1. rhombohedral HfTaC₂ [R3̄m], (101̄4) facet: the study of adsorption in BEEF-vdW (on RPBE's structures) Bayesian error estimate σ for the adsorption energy of oxygen (BEEF-vdW) 0.13 eV
2. Y3BiS6 [P21/m]: HSE06 hybrid DFT calculated Eg^dir 2.66 eV, calculated SOC-corrected band gap 2.04 eV
3. PuNi3-type GdFe₃: r2SCAN meta-GGA largest atomic magnetic moment 7.58 Bohr magnetons, net magnetization 0.11 T, Fermi-level spin polarization magnitude 54 %, ferromagnetic stabilization energy relative to the lowest competing magnetic order -150 meV per magnetic atom; vs measured: saturation moment per atom = 0.4 μB (PuNi3 type)
4. rhombohedral Ti₂In₂N [R3̄m]: r2SCAN meta-GGA K0 116 GPa
5. Ba2ErBiO6 [C2/m], start: r²SCAN: GW (G0W0 from r²SCAN) (remark: 4f levels left out) calculated electronic band gap 4.30 eV
6. defect chalcopyrite ZnGa₂Te₄ [I4̄]: r2SCAN meta-GGA mean atomic volume 30.8 Å³ per atom
7. monoclinic AgMn₆As₇O₂₄ [P2₁/m]: r²SCAN+U ΔEf -1.66 eV/atom
8. Ni5Pt2 [Cmmm], (711) surface: r2SCAN meta-GGA r2SCAN-calculated energy of nondissociative adsorption of H₂ -0.27 eV